First-principles data

| Formula | Method | Remark | Result |
|---|---|---|---|
| S_Mo in free-standing monolayer 2H-MoS₂ under 2% biaxial tensile strain | rev-vdW-DF2 | not checked against measurements | formation energy when neutral (from α-S and bcc Mo) 5.63 eV; E_form of the neutral defect, Mo-rich 6.95 eV; E_form of the neutral defect, S-rich 2.99 eV |
| Bi-for-W substitution in a freestanding 2H-phase WS₂ monolayer | r2SCAN+rVV10 | not checked against measurements | formation energy when neutral (from solid Bi and bcc W) 6.46 eV |
| Al-for-W substitution in a freestanding 2H-phase WSe₂ monolayer | HSE06 | a lower bound, as the guest's own compounds aren't counted; not checked against measurements | E_f (q = 0, W-rich, μ_Al = μ(fcc Al)) 2.59 eV; E_f (q = 0, Se-rich, μ_Al = μ(fcc Al)) 0.65 eV |
| W-for-Mo substitution in a freestanding 2H-phase MoTe₂ monolayer | rev-vdW-DF2 | not checked against measurements | formation energy in the neutral charge state with bulk bcc W and bcc Mo as references 0.58 eV |